Simulation summary

With HSEsol, we obtain for Ni2PtCo3 [P3m1, No. 156] a density of states within about 0.2 eV of the Fermi level of 0.328 states/eV per atom, a spin polarisation near the Fermi level of -32.28 % and a largest spin moment on one atom of 2.136 μB.
Calculations on the (110) surface of Pd2NiTe2 [Ibam] (10.9 Å film) with r²SCAN yield a work function of 4.6 eV.
Calculations on a Mn dopant on an Al site in fluorite-type platinum dialuminide [Fm-3m, No. 225] (1 in 16) with r²SCAN yield a density of states within about 0.4 eV of the Fermi level of 0.384 states/eV per atom, a spin polarisation near the Fermi level of -3.19 %, a net spin moment of the cell of 4.246 μB and a largest spin moment on one atom of 4.120 μB.
With PBEsol, we obtain for Ti2Sr2As2OF2 [I4/mmm, No. 139] a density of states within about 0.4 eV of the Fermi level of 0.374 states/eV per atom.
Calculations on a neutral native Pt interstitial in 1T-platinum diselenide [P-3m1, No. 164] (27-atom cell) with r2SCAN+D3(BJ)-ATM yield a density of states within about 0.4 eV of the Fermi level of 0.291 states/eV per atom.
With PBEsol, we obtain for neutral Al on the Cr site in Al2Pt2CoCrTi2 [P-4m2, No. 115] (32-atom cell) a density of states within about 0.4 eV of the Fermi level of 0.574 states/eV per atom, a spin polarisation near the Fermi level of -5.74 %, a net spin moment of the cell of 4.862 μB and a largest spin moment on one atom of 1.096 μB.
Calculations on a Sb dopant on a Bi site in NbBiMnO5 [P1, No. 1] (1 in 4) with r2SCAN+rVV10 yield a net spin moment of the cell of 0.000 μB and a largest spin moment on one atom of 4.299 μB.
Calculations on MgCaLiSiN3 [C2/m, No. 12] with PBEsol yield a volume of 12 Å³ per atom.
With HSE12s, we obtain for a neutral vacant Ge site (site 2 of 7) in Ge7Si4C [Cm, No. 8] (36-atom cell) a density of states within about 0.4 eV of the Fermi level of 0.105 states/eV per atom.
Calculations on GaRhSb [F-43m, No. 216] with WC yield a density of states within about 0.4 eV of the Fermi level of 0.407 states/eV per atom.
Calculations on a Cd dopant on a Mg site in AgAu9Mg2 [P4/mmm, No. 123] (1 in 4) with r²SCAN yield a lattice constant a of 4.122 Å, a lattice constant c of 12.32 Å, a mean distance from the doped site to its 12 nearest neighbours of 2.928 Å and a change in volume per atom of 0.737 %.
With HSE06, we obtain for Al2GaIn3P6 [C222, No. 21] a calculated band gap of 2.3 eV.
Calculations on a substitutional Si atom in rhodium [Fm-3m, No. 225] (1 in 27) with PBEsol yield a density of states within about 0.4 eV of the Fermi level of 1.298 states/eV per atom.
With EV93, we obtain for a (110) slab of cesium silver iron chloride [Fm-3m, No. 225] (14.3 Å film) (remark: not the ground state) a net moment of 0.5 μB per atom.
Calculations on NiPdFe3Mn [Pm, No. 6] with r²SCAN yield a lattice constant a of 4.617 Å, a lattice constant b of 2.633 Å and a lattice constant c of 6.344 Å.
With PBEsol, we obtain for a neutral Sb vacancy (9-fold site) in Zr2GaSb3 [P-4m2] (24-atom cell, from the pure elements) a defect formation energy of 3.1 eV.
With PBEsol+D3(BJ)+U, we obtain for Pb2Mg2S3Se [Pm, No. 6] a calculated widest gap near the Fermi level of 0.697 eV and a calculated gap between filled and empty levels of 0.697 eV.
Calculations on Ga2AlAsSb2 [Cm] with r²SCAN yield a lattice constant a of 14.04 Å, a lattice constant b of 4.242 Å and a lattice constant c of 5.983 Å.
With r2SCAN+SOC, we obtain for BaSrPtZn [R3m] (remark: doubtful: it includes the strain energy of another functional's geometry) an energy of formation of -0.6 eV per atom.
With HSE06, we obtain for Bi substituting for Sb in Ba2MgSbO6 [Fm-3m] (1 in 4) a density of states within about 0.4 eV of the Fermi level of 0.547 states/eV per atom.
Calculations on a sheet of TiSnSSe3 [Pm] (1 layer) with r2SCAN+D3(BJ) yield a work function of 6.0 eV.
Calculations on zircon-type lutetium orthovanadate [I41/amd, No. 141] with r2SCAN+D3(BJ)-ATM (remark: doubtful: it includes the strain energy of another functional's geometry) yield an energy of formation of -3.3 eV per atom.
With HISS, we obtain for a (100) slab of Ni4Co3Mo [I4/mmm, No. 139] (8.7 Å film) a net moment of 1.3 μB per atom.
Calculations on Bi3Sc6Te2S [C2/m, No. 12] with r²SCAN yield a transverse speed of sound in a polycrystal of 2.452 km/s and an elastic Debye temperature of 277.9 K.
Calculations on a (001) slab of Ge2Si3 [C2/c, No. 15] (15.5 Å film, hydrogen-capped) with PBEsol yield a calculated band gap of 0.9 eV.
With r²SCAN, we obtain for an In dopant on a Mg site in AlAu4Sc2Mg [R-3m, No. 166] (1 in 4) a substitution energy of 0.3 eV.
Calculations on a (110) slab of ZnNi5Sc4 [P4/mmm, No. 123] (6.6 Å film) with HSE06 yield a density of states within about 0.2 eV of the Fermi level of 0.503 states/eV per atom.
Calculations on CuFeHf2 [P4/mmm, No. 123] with PET-OMat-S (machine-learned potential) yield an energy of formation of -0.2 eV per atom.
Calculations on a (110) slab of Ni2PdPtFe2 [P4/mmm, No. 123] (3.7 Å film) with r2SCAN+rVV10 yield a surface energy of 2.4 J/m².
Calculations on a (11-20) slab of PtCaAs [P-6m2, No. 187] (10.5 Å film) with PET-MAD-S 1.6 (machine-learned potential) yield a surface energy of 1.0 J/m².
Calculations on a (100) slab of InLaO [P4/nmm, No. 129] (10.1 Å film) with PBEsol yield a calculated band gap of 0.0 eV.
Calculations on a neutral vacant Sr site in Au4ScMg2Sr [R-3m, No. 166] (32-atom cell) with r²SCAN yield a density of states within about 0.4 eV of the Fermi level of 0.534 states/eV per atom.